At the RPBE level, off-center Zr on the Co site in cubic CoSi2 [Fm-3m] (remark: not checked against measurements) shows a formation energy above that of the most favorable Zr site, at the Co-rich extreme where the formation energy of a native defect falls to zero of 1.78 eV, a formation energy above that of the most favorable Zr site, at the Si-rich extreme where the formation energy of a native defect falls to zero of 0.64 eV and a formation energy relative to the most stable Zr site, at the midpoint of the chemical potential range of 1.10 eV.

According to r²SCAN, substitutional Zr on the Sc site in cubic Al3Sc [Pm-3m] (remark: not checked against measurements) has a formation energy above that of the most favorable Zr site, at the Al-rich extreme where the formation energy of a native defect falls to zero of 0.00 eV, a formation energy above that of the most favorable Zr site, at the Sc-rich extreme where the formation energy of a native defect falls to zero of 0.00 eV and a formation energy relative to the most stable Zr site, at the midpoint of the chemical potential range of 0.00 eV.

According to GGA-PBEsol, off-center Zr on the Al site in tetragonal Al2Cu [I4/mcm] (remark: not checked against measurements; a host atom left its site as it relaxed) has a formation energy above that of the most favorable Zr site, at the Cu-rich extreme where the formation energy of a native defect falls to zero of 0.00 eV, a formation energy above that of the most favorable Zr site, at the Al-rich extreme where the formation energy of a native defect falls to zero of 0.00 eV and a formation energy relative to the most stable Zr site, at the midpoint of the chemical potential range of 0.00 eV.

At the r²SCAN level, substitutional Zr on the Mo site in tetragonal MoSi2 [I4/mmm] (remark: not checked against measurements) shows a formation energy above that of the most favorable Zr site, at the Mo-rich extreme where the formation energy of a native defect falls to zero of 2.91 eV, a formation energy above that of the most favorable Zr site, at the Si-rich extreme where the formation energy of a native defect falls to zero of 0.00 eV and a formation energy relative to the most stable Zr site, at the midpoint of the chemical potential range of 0.00 eV.

According to r²SCAN, Zr on Si's site in CoSi [P213] (remark: not checked against measurements) has a formation energy above that of the most favorable Zr site, at the Co-rich extreme where the formation energy of a native defect falls to zero of 0.00 eV, a formation energy above that of the most favorable Zr site, at the Si-rich extreme where the formation energy of a native defect falls to zero of 0.00 eV and a formation energy relative to the most stable Zr site, at the midpoint of the chemical potential range of 0.00 eV.

According to RPBE, Zr on Al's site in NiAl [Pm-3m] (remark: not checked against measurements) has a formation energy above that of the most favorable Zr site, at the Ni-rich extreme where the formation energy of a native defect falls to zero of 0.00 eV, a formation energy above that of the most favorable Zr site, at the Al-rich extreme where the formation energy of a native defect falls to zero of 0.00 eV and a formation energy relative to the most stable Zr site, at the midpoint of the chemical potential range of 0.00 eV.